crystal; symmetry; case; method; QE (λ = 940 nm) [%]; bandwidth-efficiency product (BEP) [GHz]
Ag₂In₂TeS₃; No. 5; wavelength: 940, thickness: 600, diameter: 5, bias: 1.2, gap: G0W0, bands: hse06; a photodiode's simulation (drift-diffusion, with G0W0's gap, HSE06's carriers and r2SCAN+rVV10's spectrum); 0.00; 0.00
BeZnSi2P4; I-42m; wavelength: 940, thickness: 600, diameter: 5, bias: 1.2, gap: HSE06, bands: hse06; a photodiode's simulation (drift-diffusion, with HSE06's gap and carriers and r2SCAN's spectrum); 0.00; 0.00